Computed values

Compound	Symmetry	Case	Theory	Remark	Maximum stable charge state, q<sub>max</sub> [e]
monoclinic Al<sub>7</sub>ScN<sub>8</sub>	Cm, no. 8	Zn interstitial defect (Zn<sub>i</sub>), atomically ordered alloy	HSE06 hybrid DFT	a lower state may be missing; this method missed its lab check	2